Computed values

| Formula | Space group | Case | Functional | Remark | Result |
|---|---|---|---|---|---|
| Fe₄CoNiSn₆ | Immm, No. 71 | - | r2SCAN | - | density of states within about 0.4 eV of the Fermi level 0.613 states/eV per atom; spin polarisation near the Fermi level -27.04 %; largest spin moment on one atom 2.647 μB |
| Rh₂In₅ | C2/m, No. 12 | neutral In vacancy (V_In) (14-fold site), 28-atom cell, Rh-rich | PET-OMat-S (machine-learned potential) | - | defect formation energy 0.81 eV |
| Nb₅In | P4/mmm, No. 123 | (110) facet, 9.6 Å film | optB88-vdW | - | computed band gap 0.00 eV |
| Ca2PtAu | P21/m | (010) surface, 6.6 Å film | PBEsol | - | work function 3.32 eV |
| PdGeTe | P2₁3, No. 198 | neutral Ge-on-Te antisite (Ge_Te), 24-atom cell | r2SCAN | - | mean outward shift of the defect site's first shell of neighbours -0.112 Å; largest shift of a host atom 0.148 Å |
| Ca4MgS5 | Immm | neutral Ca interstitial, 30-atom cell, from the pure elements | HSE06 | doubtful: it includes the strain energy of another functional's geometry | defect formation energy 2.75 eV |
| K₃ReH₆ | Fm3̄m, No. 225 | (110) facet, 6.0 Å film | optB88-vdW | - | net moment 0.20 μB per atom |
| Pb₆Se₅ | C2/m, No. 12 | In substitutional on Pb (In_Pb) (site 2 of 2), 1 in 18 | r2SCAN | doubtful: the cells may differ in a second way, such as a distortion that only some of them made, so their differences needn't come from the stated change | substitution energy 0.14 eV |
| Mo₇Cr | R3̄m, No. 166 | neutral Mo-on-Cr antisite (Mo_Cr), 32-atom cell | r2SCAN | - | mean outward shift of the defect site's first shell of neighbours 0.027 Å; largest shift of a host atom 0.032 Å |
| BaCo₂Ge₂ | I4/mmm, No. 139 | - | PBEsol+DMFT | - | computed band gap 0.00 eV |
| WMo₂VSe₈ | Pmm2, No. 25 | neutral Se vacancy (Vac_Se) (next to 2 Mo and 1 V), 24-atom cell, from the pure elements | MACE-MPA-0 (machine-learned potential) | doubtful: it includes the strain energy of another functional's geometry | defect formation energy 2.24 eV |
| Zr₃TaS₈ | R3̄m, No. 166 | neutral C at an interstitial site (Cᵢ), 24-atom cell, from the pure elements | rVV10 | - | defect formation energy 2.15 eV |
| FrLuSe₂ | R3̄m, No. 166 | - | PBEsol | - | elastic Debye temperature 191.0 K |
| Hf2CrIn | P4/mmm | (110) surface, 4.6 Å film | TASK | doubtful: the cells may be in different spin or electronic states, so their differences needn't come from the stated change | work function 3.96 eV |
| Ba₃SrTaNbO₉ | P3m1, No. 156 | - | PBEsol | - | mean electronic relative permittivity 4.517; long-wavelength refractive index (mean over directions) 2.125; birefringence (extraordinary less ordinary index) -0.093 |
| Te2O2SeS | Pm | - | MACE-MPA-0+D3(BJ) (machine-learned potential) | - | volume 20.5 Å³ per atom |
| BaSc₂S₃ | P3̄m1, No. 164 | (112̄0) facet, 9.5 Å film | PBEsol | - | work function 2.35 eV |
| Ca₂ScBiO₆ | P2₁/c, No. 14 | (010) facet, 11.5 Å film | HSE06 | - | surface energy 1.25 J/m² |
| SbSeBr | P3m1, No. 156 | - | rVV10 | - | shear modulus (Hill average) 14.08 GPa; Young's modulus (Hill average) 36.12 GPa; elastic constant C11 60.95 GPa; elastic constant C12 20.71 GPa; elastic constant C13 16.00 GPa; elastic constant C33 33.69 GPa |
| Sr₂ZnTeO₆ | C2/m, No. 12 | Ag substitutional on Zn (Ag_Zn), 1 in 4 | HSE06 | - | substitution energy 4.13 eV |
| AuCoS₂ | P2/c, No. 13 | neutral S-on-Au antisite (S_Au), 32-atom cell | r2SCAN | - | largest shift of a host atom 0.128 Å |
| L12 TiPt₃ | Pm3̄m, No. 221 | Sn substitutional on Ti (Sn_Ti), 25% Sn | HSE06 | - | density of states within about 0.4 eV of the Fermi level 0.242 states/eV per atom |
| Sc₄InGeC₂ | P6̄m2, No. 187 | neutral Ge self-interstitial (Geᵢ), 32-atom cell, from the pure elements | HSE06 | doubtful: it includes the strain energy of another functional's geometry | defect formation energy 1.82 eV |
| MgCdZn₄S₂Se₄ | P1, No. 1 | - | HSE06 | - | volume 23.4 Å³ per atom |
| MoIr₆Rh | P6̄m2, No. 187 | - | optB88-vdW | - | density of states within about 0.4 eV of the Fermi level 1.014 states/eV per atom |
| Pd₅Zn₄Al | P4/mmm, No. 123 | (110) facet, 8.8 Å film | BEEF-vdW | - | work function 4.86 eV |
| PdNiCuGa | I4̄m2, No. 119 | - | r2SCAN | - | lattice constant a 3.851 Å; lattice constant c 6.783 Å |
| Ga₂AsBi | I4̄2d, No. 122 | (110) facet, 10.6 Å film | EV93 | - | electron affinity 3.44 eV |
| Ta14WMo | P4/mmm | neutral W-on-Ta antisite (site 4 of 5), 32-atom cell | HSEsol | - | density of states within about 0.4 eV of the Fermi level 0.971 states/eV per atom |
| Ta₄Mo₃ | R3m, No. 160 | W substitutional on Mo (W_Mo) (next to 1 Mo and 7 Ta), 1 in 12 | r2SCAN | - | density of states within about 0.4 eV of the Fermi level 0.816 states/eV per atom |
| Zr₂TiS₆ | - | neutral Zr vacancy (V_Zr) in a sheet, 27-atom cell | r2SCAN | doubtful | electron affinity 5.55 eV |
| NbCuAl | I4mm, No. 107 | (100) facet, 4.3 Å film | HSE06 | - | density of states within about 0.2 eV of the Fermi level 0.373 states/eV per atom |